Computed values

crystal & space group & functional & formation enthalpy [eV/atom] \\
\hline
Hg$_{4}$ZnSe$_{2}$Te$_{3}$ & Cm & GGA-PBEsol & -0.22 \\